Calculated properties

We ran GGA-PBEsol on a neutral Au vacancy in NiAu2Zn (P4/mmm) (32-atom cell, from the pure elements) and found that its energy of formation is 1.26 eV.
When the neutral In vacancy (V_In) (site 5 of 5) in ordered In0.625Ga0.125Al0.25As (No. 6) (32-atom cell, from the pure elements) is calculated with r²SCAN (remark: doubtful), the energy of formation is 3.72 eV.
We ran r²SCAN on the neutral S vacancy (V_S) in Ga2S2Se (No. 109) (40-atom cell, from the pure elements) and found that its energy of formation is 2.58 eV.
When a neutral Zr antisite on the Hf site (Zr_Hf) in HfS6Zr2 (No. 164) (36-atom cell, from the pure elements) is calculated with PET-OMAD-S+D3(BJ) (machine-learned potential), the energy of formation is -0.13 eV.